[DD-RSH-CAM] CN4Si2 (Aea2), Cl replacing N, at the 8b Wyckoff position with 1 C nearest neighbours, average distance 1.21 Å: distance from the Cl atom to its nearest neighbour, C (charge +2) = 1.56 Å, displacement of the Cl atom from the lattice site (charge +2) = 1.59 Å, distance from the Cl atom to its nearest neighbour, Si (charge 0) = 2.02 Å, displacement of the Cl atom from the lattice site (charge 0) = 0.62 Å